First-principles data

rhombohedral AsGa3InP3 (#160) / DFT-HSE06 / calculated smallest direct gap: 1.603 eV
rhombohedral yttrium orthoaluminate (YAlO3) (#167), under biaxial strain of +2.4% in the (0001) plane / DFT-HSE06 / calculated smallest direct gap: 6.461 eV / energy relative to the unstrained cell: 17.62 meV/atom / mean in-plane stress, positive in tension: 11.64 GPa